Calculated properties

Q: What does PBEsol on HSE06 geometries give for an oxygen monovacancy adjacent to hydrogen at an interstitial site (V(O)–Hᵢ) in monoclinic ZrO₂ (space group P2₁/c) (charge -2, spin 1/2, on the O site with 4 Zr at a mean 2.21 Å, about C1 symmetry, nucleus: Zr with 1 H at 2.07 Å and 6 O at 2.07 to 2.31 Å, 3.27 Å from the atom with the most spin) (remark: not checked against measurements)?
A: The ⁹¹Zr nuclear quadrupole coupling constant (NQCC) is 24.9 MHz.